Calculated properties

Al2SnO5 in C2/c / r2SCAN+rVV10 / formation energy from the elements -2.79 eV/atom
Cs3Cu2Br9 in R-3c / r2SCAN meta-GGA / largest local moment 0.67 μ_B / net magnetization 0.00 T / energy advantage of parallel spin alignment over the best alternative arrangement -25 meV per magnetic atom